DFT results

Formula  Space group  System  Method  BEEF-vdW energy relative to the mixture of competing phases [meV/atom]
LuCBr  C2/m  compare: mixture  BEEF-vdW against the same mixture  62
BaRu2Sb2  I4/mmm  compare: mixture  BEEF-vdW against the same mixture  53
Mo2TcB2  P4/mbm  compare: mixture  BEEF-vdW against the same mixture  45
GeAsTe  P-3m1  compare: mixture  BEEF-vdW against the same mixture  28
CaHf2S4  P2/m  compare: mixture  BEEF-vdW against the same mixture  47